Computed values

| compound | space group | system | method | remark | result |
|---|---|---|---|---|---|
| isolated neutral Sr–Ba diatomic system | - | lowest of the calculated electronic states | scalar-relativistic r2SCAN | - | E(HOMO) at a distance of 2.4 Å -2.76 eV; E(HOMO) at a distance of 2.6 Å -2.80 eV; E(HOMO) at a distance of 2.8 Å -2.82 eV; E(HOMO) at a distance of 3 Å -2.70 eV; E(HOMO) at a distance of 3.25 Å -2.47 eV; E(HOMO) at a distance of 3.5 Å -2.28 eV |
| formation of [Al(C6H4O2)2(H2O)2]⁻ from [Al(C6H4O2)(H2O)4]⁺ and C6H4O2²⁻ in aqueous solution with release of 2 H2O | - | ligand, in any protonation state: catecholate | ωB97M-V/SMD//B3LYP-D4 with 12 explicit outer waters | this method missed its lab check; the method's mean absolute error on like measurements is 1.8 log units | log10 of the complex formation constant at 25 °C 16.3; standard Gibbs free energy change for the reaction at 25 °C -93.2 kJ mol⁻¹ |
| cubic Sc2O3 | - | (V_{Sc} + H_{i}) complex, lowest formation energy configuration for each q | DD-r2SCAN | the pair may not be bound; not checked against measurements | lowest principal value of the force dipole tensor at defect charge q = -4, Fermi level at the top of the valence band (positive when it dilates the crystal) 16.6 eV; middle of the three eigenvalues of the elastic dipole P, charge state q = -4, Fermi level pinned at the VBM, P > 0 for expansion 16.6 eV; elastic dipole tensor, max. principal value (q = -4, EF at VBM, > 0 for expansion) 23.8 eV |
| Cu | Fm-3m | Rh-C pair (Rh on Cu's site and interstitial C), 108-site supercell, 1.87 Å apart, sharing 4 host neighbours, C beside 5 Cu | r2SCAN | not checked against measurements | E_bind (> 0 attractive, < 0 repulsive) 0.514 eV |
| gaseous BMeCl2 | - | name: dichloro(methyl)borane | B2GP-PLYP-D3(BJ)//ωB97X-D3(BJ) | not checked against measurements; the ion is at best metastable | adiabatic electron affinity 0.00 eV; negative-ion vertical detachment energy 1.12 eV |
| amorphous Si3N4 with 4.3×10¹⁴ cm⁻² NH2 and 4.3×10¹⁴ cm⁻² NH | - | reaction [C5H9O2]* + HfCp(NMe2)3 → NMe2* + [C5H9O2]Hf(C5H5)(NMe2)2 (HfCp(NMe2)3 = (cyclopentadienyl)tris(dimethylamido)hafnium) at a full inhibitor layer of pivalic acid (bound by tBuCOOH + NH2* → C5H9O2* + NH3; 3.4 per nm²), surface cell area 1.16 nm², p = 10 Pa | transition-state theory on optB88-vdW//r2SCAN+rVV10 | not checked against measurements; from a constrained structure, not a true saddle; its edge-sharing tetrahedra may be unusually reactive; one patch of a glass that a learned potential made; other bonds change too; the slab has a lower form; with estimated vibrations | Arrhenius Ea of the reaction from the adsorbed state at 250 °C 6.65 eV; decadic logarithm of the rate coefficient in s⁻¹ for reaction out of the adsorbed state at 250 °C -53.1; log10 of the reaction probability at 250 °C -63.7 |
| aqueous cleavage of the Si-Si bond of SiH-Si at a corner of a ten-atom cage cut from silicon and capped with H, as on a (111) face (a cluster model of silicon) by water | - | associative pathway in pure water, 3 extra explicit H2O | r2SCAN-D4/SMD//B3LYP-D4 | this method missed its lab check; the change with temperature is unreliable | log10 of the per-bond transition state theory rate in s⁻¹ at 80 °C in pure H2O -7.3; log10 of the per-bond transition state theory rate in s⁻¹ at 160 °C in pure H2O -5.1 |
| interstitial H in amorphous InGaZnO4 (cooled at 270 K/ps) | - | - | DD-PBE0 + transition-state theory with r2SCAN prefactors | a learned potential made the glass; the activation energy is too high, to judge by measurements | standard deviation over samples of the activation energy of the defect's diffusivity at charge +1, 100 to 400 °C 0.20 eV |